Computed values

* 4H-ZnS, gold at the zinc position (site 1 of 2), 25% Au doping: DFT (PBEsol) calculated widest gap near the Fermi level 0.412 eV, calculated gap between filled and empty levels 0.000 eV; vs experiment: undoped ZnS (4H, P63mc): band gap = 3.85 eV
* GaN (P6₃mc), biaxially strained by +4.5% in the (0001) plane: HSE06@PBE calculated widest gap near the Fermi level 2.248 eV, calculated gap between filled and empty levels 2.248 eV; vs experiment: unstrained GaN (wurtzite, P63mc): band gap = 3.39 eV (298 K)
* Cu₃Al₅ (Pmm2), gallium at the aluminum position (site 3 of 4), 5% Ga doping: PBE+D3(BJ) density of states within about 0.4 eV of the Fermi level 0.326 states/eV per atom
* Sn₃Ge₃N₈ (Pm): DFT (PBEsol) (remark: doubtful) hole mass (harmonic mean over directions) 1.591 m_e